Computed values

Compound	System	Functional	Remark	E$_{TS}$ (relative to separated reactants) [eV]	Reverse activation energy from an intermediate [eV]	Overall energy barrier (largest increase from any state to a subsequent one, including desorption) [eV]
hydroxylated (0001) surface of α-quartz SiO$_{2}$ with 9.7 geminal Si-OH groups per nm²	etch step (*O)SiCl3 + HCl(g) + H2O(g) → *OH + H2O(g) + SiCl4(g) (HCl breaking the last Si-O back bond, with H2O as the proton's relay; once the site has reacted with 1 HCl), computational cell spanning 1.44 nm² in the surface plane	HSE06-D3(BJ)//r2SCAN+rVV10 with a CCSD(T) cluster correction	r2SCAN+rVV10 missed its lab check on barriers	0.57	1.89	1.50